- Ni₁₁Fe₄Mn (Cm, No. 8), (010) in-plane biaxial strain of +2.4%, no out-of-plane cell relaxation: DFT-PBE density of states within about 0.4 eV of the Fermi energy 1.014 states/eV per atom, spin polarization around the Fermi energy -52.59 %, highest spin magnetic moment among all atomic sites 3.216 μ_B, elastic strain energy 15.09 meV/atom, average in-plane stress (tensile positive) 8.315 GPa
- Si6Ge5Sn (P3m1): GFN1-xTB (tight binding) density of states within about 0.4 eV of the Fermi energy 0.098 states/eV per atom
- AlAuSb₄O₁₂ (P2/m, No. 10), biaxial ε_∥ = -1.6%, (010) plane: AM05 (remark: doubtful) density of states within about 0.4 eV of the Fermi energy 0.098 states/eV per atom
- AgCo (P6̄m2, No. 187), treated as non-magnetic: DFT-PBEsol (remark: doubtful) density of states within about 0.4 eV of the Fermi energy 1.986 states/eV per atom
- Sn₂Si₄C₃Ge₃ (Cm, No. 8), biaxial ε_∥ = +1.2%, (010) plane: DFT-r2SCAN (remark: doubtful) density of states within about 0.4 eV of the Fermi energy 0.154 states/eV per atom
- Ni4B3 (C2/c), -1% biaxial strain in the (001) plane: DFT (LDA) density of states within about 0.4 eV of the Fermi energy 0.399 states/eV per atom, elastic strain energy 2.613 meV/atom, average in-plane stress (tensile positive) -5.275 GPa
- HfTi2N3 (C2/m): DFT-PBE density of states within about 0.4 eV of the Fermi energy 0.385 states/eV per atom, E − E(P2/m ordering) 0.048 meV/atom
- Si₃C (P3m1, No. 156), at 1.5 GPa: DFT-PBEsol density of states within about 0.4 eV of the Fermi energy 0.247 states/eV per atom
- V₃HfS₄O₄ (Cmmm, No. 65): DFT-r2SCAN density of states within about 0.4 eV of the Fermi energy 0.436 states/eV per atom, spin polarization around the Fermi energy 82.11 %, highest spin magnetic moment among all atomic sites 1.376 μ_B
- HfNbVTiO8 (Pmmm): DFT-PBEsol density of states within about 0.4 eV of the Fermi energy 0.386 states/eV per atom, spin polarization around the Fermi energy 70.17 %, highest spin magnetic moment among all atomic sites 1.158 μ_B
- SnSi2CGe2 (P3m1), -3% uniaxial strain along [0001]: rSCAN (remark: doubtful) density of states within about 0.4 eV of the Fermi energy 0.082 states/eV per atom
- TaWSe₄ (P3̄m1, No. 164): DFT (LDA) density of states within about 0.4 eV of the Fermi energy 0.353 states/eV per atom
- WAu₂S₄ (Ima2, No. 46): DFT (LDA) density of states within about 0.4 eV of the Fermi energy 0.465 states/eV per atom
- W₂KSe₄ (Fd3̄m, No. 227), at 3 GPa: DFT-PBEsol density of states within about 0.4 eV of the Fermi energy 1.273 states/eV per atom
- CoFeB₂ (Pmc2₁, No. 26): DFT-PBE density of states within about 0.4 eV of the Fermi energy 0.656 states/eV per atom, spin polarization around the Fermi energy -45.37 %, highest spin magnetic moment among all atomic sites 1.086 μ_B, E − E(P21/m ordering) -4.990 meV/atom
- HfZrTa2Se8 (P2/m), +1.5% biaxial strain in the (001) plane: rev-vdW-DF2 density of states within about 0.4 eV of the Fermi energy 0.428 states/eV per atom, elastic strain energy 4.619 meV/atom, average in-plane stress (tensile positive) 2.104 GPa
- GaHgHf (P6̄m2, No. 187), lattice parameters set to HfAuGa values: DFT-PBE density of states within about 0.4 eV of the Fermi energy 0.370 states/eV per atom
- IrCuAs2I2 (P21/c), at 4 GPa: PBE+D3(BJ) density of states within about 0.4 eV of the Fermi energy 0.455 states/eV per atom
- Sn₄Na₉ (Cmcm, No. 63), shear strain of +4.5% between the [010] and [001] directions: r2SCAN+D3(BJ) density of states within about 0.4 eV of the Fermi energy 0.284 states/eV per atom
- NiPt₃Si₄ (Pmc2₁, No. 26), biaxial ε_∥ = +0.75%, (001) plane: r2SCAN+rVV10 density of states within about 0.4 eV of the Fermi energy 0.267 states/eV per atom
- AlB₅P₆ (Amm2, No. 38): DFT (LDA) density of states within about 0.4 eV of the Fermi energy 0.065 states/eV per atom
- Ir₃TiO₈ (C2/m, No. 12): LAK density of states within about 0.4 eV of the Fermi energy 0.403 states/eV per atom
- NiCo₂IrSi₈ (R3m, No. 160): SCAN density of states within about 0.4 eV of the Fermi energy 0.259 states/eV per atom
- Mg14AgSb (P-6m2), +2% uniaxial strain along [0001]: DFT-PBEsol density of states within about 0.4 eV of the Fermi energy 0.391 states/eV per atom, elastic strain energy 1.732 meV/atom, applied uniaxial stress (σ > 0 for tension) 1.339 GPa